TiC2O6 (space group P21/c), Bi substituting for Ti, 1 in 4 by hybrid DFT (HSE06) → average bond length at the dopant site (6 nearest neighbors) 2.256 Å, ΔV/V (per-atom volumes) 2.058 %
Pb5STe4 (space group No. 12), Bi_Pb defect (next to 6 Te), 1 of 15 replaced by DFT (r2SCAN) → average bond length at the dopant site (6 nearest neighbors) 3.168 Å, ΔV/V (per-atom volumes) -0.138 %
Ag3PSe4 (space group No. 31), Sn_Ag defect (site 1 of 2), with 8.33% tin by DFT (r2SCAN) → average bond length at the dopant site (6 nearest neighbors) 3.003 Å, ΔV/V (per-atom volumes) 2.325 %
Mo2Nb3HfN6 (space group No. 156), O_N defect (site 5 of 6), with 16.7% oxygen by DFT (r2SCAN) (remark: doubtful: the result may have an error that comes from the set-up or the analysis) → average bond length at the dopant site (6 nearest neighbors) 2.449 Å
Cu2SrO2 (space group No. 141), Ir_Sr defect, with 10% iridium by DFT (r2SCAN) → average bond length at the dopant site (6 nearest neighbors) 2.913 Å, ΔV/V (per-atom volumes) 1.558 %
Ti3La4O12 (space group No. 148), K_La defect (6-fold site), 1 of 8 replaced by DFT (r2SCAN) (remark: doubtful: a label or description may not fit the structure that was computed) → average bond length at the dopant site (6 nearest neighbors) 2.760 Å
SnPbSSe (space group No. 166), Ge_Sn defect, 1 of 8 replaced by DFT (r2SCAN) → average bond length at the dopant site (6 nearest neighbors) 2.892 Å
Cs2KVCl6 (space group Fm-3m), Hf substituting for V, 1 in 4 by DFT (PBEsol) → average bond length at the dopant site (6 nearest neighbors) 2.433 Å, ΔV/V (per-atom volumes) 2.378 %